Simulation summary

Calculations on SrMgIn2O5 in Pbam with DFT-r2SCAN yield a net magnetic moment μ of 0.00 μB per atom.
With DFT-r2SCAN, we obtain for V3PdSb4 in Cmcm a ΔH_f of -0.29 eV/atom.
Calculations on Ni7B in P6_3/mmc with DFT-r2SCAN (remark: the magnetic order is undecided) yield a largest site-resolved magnetic moment of 0.86 μ_B, a saturation magnetisation μ_0M_s of 0.00 T, a magnitude of the spin polarization at the Fermi level of 0.00 % and an energy of the lowest non-ferromagnetic order relative to the ferromagnetic state of -1 meV per magnetic atom.
Calculations on ScTi3O6 in C2/m with r²SCAN+U yield a volume of 11.5 A^3/atom.
With DFT-r2SCAN, we obtain for Nb11MoSb4 in P-4m2 a ΔH_f of -0.34 eV/atom.
Calculations on Ag2Bi2O3 in Pm with r²SCAN+rVV10 yield a volume of 17.6 A^3/atom.
Calculations on Ti3Co2GeC3 in P4/mmm with DFT-r2SCAN yield a ΔH_f of -0.62 eV/atom.
Calculations on Rb2MnCl4 in I4/mmm with r²SCAN+U+rVV10 yield a shear modulus G of 11 GPa and a tensile modulus of 28 GPa.
Calculations on the (11-26) face of HfCo3 in R-3m with DFT-r2SCAN yield a vacuum work function of 4.29 eV.
With r²SCAN+U+rVV10, we obtain for CuTaO3 in R-3c a net magnetic moment μ of 0.00 μB per atom.
Calculations on YBiCoS5 in P21 with r²SCAN+rVV10 (remark: the magnetic order is undecided) yield a largest site-resolved magnetic moment of 0.99 μ_B, a saturation magnetisation μ_0M_s of 0.07 T and an energy of the lowest non-ferromagnetic order relative to the ferromagnetic state of 0.0 meV per magnetic atom.
Calculations on Lu2Co15Ru2 in Cm with DFT-r2SCAN yield a shear modulus G of 71 GPa and a tensile modulus of 188 GPa.
Calculations on Fe3O2F4 in P4_2/mnm with DFT-r2SCAN yield a bulk modulus K of 148 GPa.
With r²SCAN+U, we obtain for Cu4O3(O2) in C2/c a largest site-resolved magnetic moment of 0.64 μ_B, a saturation magnetisation μ_0M_s of 0.00 T and an energy of the lowest non-ferromagnetic order relative to the ferromagnetic state of -45 meV per magnetic atom.
With r²SCAN+U, we obtain for Ni6MoO8 in Fm-3m a net magnetic moment μ of 0.13 μB per atom.
With DFT-r2SCAN, we obtain for Mn2Ir2Al in I4/mmm a volume of 13.9 A^3/atom.
With DFT-r2SCAN, we obtain for MnGa2Si3 in P-4m2 (remark: the magnetic order is undecided) a net magnetic moment μ of 0.11 μB per atom.
With DFT-r2SCAN, we obtain for SrAuSnF7 in Pmmm a ΔH_f of -2.71 eV/atom.
Calculations on the (100) face of MnO in I-4m2 with r²SCAN+U yield a surface energy σ of 1.13 J/m2.
Calculations on SnWO3 in R3m with r²SCAN+rVV10 yield a theoretical band gap E_g of 0.99 eV.
With r²SCAN+rVV10, we obtain for the (001) surface of HgZn3Se4 in I-42m a surface energy σ of 0.53 J/m2.
Calculations on Re4Tc4OsGe in Amm2 with DFT-r2SCAN yield a density of 16.19 g/cm3, a cohesive energy of the solid of 6.74 eV/atom and a density of states at the Fermi level of 0.631 per eV per atom.
With DFT-r2SCAN, we obtain for GeN in P6_3/mmc (nonmagnetic calculation) a theoretical band gap E_g of 1.14 eV.
With DFT-r2SCAN, we obtain for ordered Hg0.5Zn0.5As in P4_2/m a ΔH_f of -0.04 eV/atom.